According to r2SCAN, the indium boride InB (C2/m) has a crystal density of 5.96 g/cc, an E_coh of 4.25 eV/atom and a density of states at the Fermi level of 0.22 per eV per atom.

According to r2SCAN, Ca3LaMnBi5 intermetallic (Pmm2) has a volume per atom of 32.3 Å^3/atom.